Calculated properties

formula	symmetry	case	theory	remark	electron work function [eV]
NbWS₃Se	Pm, No. 6	ultrathin sheet, 1L	optB88-vdW	doubtful	5.73
Zr₅Se₄	I4/m, No. 87	(110) face, 21.9 Å thick	r2SCAN+SOC	-	3.42
Pd₄Ni	-	slab cut parallel to the (001) plane, slab thickness ca. 9 Å, Miller indices {100} in the underlying cubic lattice, Pt substitution at the outermost Pd positions	GGA-PBEsol	-	5.79
IrRhPd	P3̄m1, No. 164	(101̄0) face, 9.4 Å thick	BEEF-vdW	-	5.29